Computed values

SnSiO3 (space group R3m, #160) by r2SCAN+SOC → hole effective mass mh* harmonically averaged over directions 0.428 m_0
Mg6Cd2Zn4Te3Se9 (space group Pm, #6) by DFT-r2SCAN → median optical transition energy E_med 5.865 eV
TaMo3Se6Te2 (space group Cm, #8), ε_[100] = +1%, uniaxial by r2SCAN+D3(BJ) → mean atomic volume 22 A^3/atom
Ni4Cu5Al3 intermetallic (space group P3m1, #156) by DFT-r2SCAN → mean atomic volume 12 A^3/atom
hafnium rhodium carbide (Hf2Rh6C) (space group Fm-3m, #225) by PET-OMat-S (machine-learned potential) → longitudinal acoustic velocity (polycrystalline average) 5.361 km/s, speed of sound (shear waves, polycrystal) 2.872 km/s, Debye temperature from elastic constants 393.5 K
TiZnCd2 intermetallic (space group P4/mmm, #123), same cell size and shape as TiZnIn2 by SevenNet-l3i5 (machine-learned potential) → C44 31.01 GPa, νH 0.344, longitudinal acoustic velocity (polycrystalline average) 3.443 km/s, speed of sound (shear waves, polycrystal) 1.678 km/s, Debye temperature from elastic constants 208.5 K
silver platinum gallium germanide (Ag3PtGa3Ge2) (space group P-62m, #189) by SCAN+rVV10 (remark: doubtful) → density of states N(E) averaged over approximately EF ± 0.2 eV 0.315 states/eV per atom
TiZnGa (space group P63/mmc) by DFT-PBEsol → formation energy per atom -0.4 eV/atom